Calculated properties

Task: estimate the r²SCAN result for ZnNi2Mg2 [Immm].
Answer: volume 14.9 Å³/atom

Q: What does r²SCAN give for Au2NaCs [Pnma]?
A: The computed least direct gap is 0.80 eV and the computed band gap with spin-orbit coupling is 0.41 eV.

Task: estimate the r²SCAN result for Ta6NbRu3 [P21/m].
Answer: mean Bader charge (Ta) 0.60 e, mean Bader charge (Nb) 0.20 e and mean Bader charge (Ru) -1.26 e

Q: What does r²SCAN give for ZnMoNbHf [P4mm]?
A: The mean Bader charge (Hf) is 1.16 e, the mean Bader charge (Nb) is 0.59 e, the mean Bader charge (Mo) is -0.90 e and the mean Bader charge (Zn) is -0.84 e.